DFT results

Mg<sub>2</sub>PtRu (Fm-3m) by r2SCAN meta-GGA => total magnetic moment per atom 0.00 Bohr magnetons per atom
Hf2Zr (P6/mmm) by r2SCAN meta-GGA => total magnetic moment per atom 0.00 Bohr magnetons per atom
B<sub>4</sub>Mg<sub>2</sub>OTi (R-3m) by DFT (PBE) => total magnetic moment per atom 0.00 Bohr magnetons per atom
PtRh<sub>2</sub>Sn<sub>3</sub>Zr<sub>3</sub> (P-62m) by r2SCAN meta-GGA => total magnetic moment per atom 0.00 Bohr magnetons per atom
CuLuS<sub>2</sub> (Cm) by r2SCAN meta-GGA => total magnetic moment per atom 0.00 Bohr magnetons per atom
Ag<sub>2</sub>Mo<sub>3</sub>O<sub>10</sub> (Fmm2) by r2SCAN meta-GGA => total magnetic moment per atom 0.00 Bohr magnetons per atom
manganic oxide (R-3) by r2SCAN meta-GGA => total magnetic moment per atom 0.00 Bohr magnetons per atom
OS<sub>3</sub>Si<sub>2</sub>Zr<sub>3</sub> (P4/nmm) by DFT (PBE) => total magnetic moment per atom 0.00 Bohr magnetons per atom
KPdS<sub>2</sub> (C2/m) by r2SCAN+rVV10 => total magnetic moment per atom 0.00 Bohr magnetons per atom
Fe<sub>2</sub>LiMnO<sub>4</sub> (P-1) by r2SCAN+U => total magnetic moment per atom 0.50 Bohr magnetons per atom
Mn(NH2)2 (C2/c) by r2SCAN+rVV10 => total magnetic moment per atom 0.00 Bohr magnetons per atom
GeLiNaS<sub>3</sub> (Cc) by r2SCAN+rVV10 => total magnetic moment per atom 0.00 Bohr magnetons per atom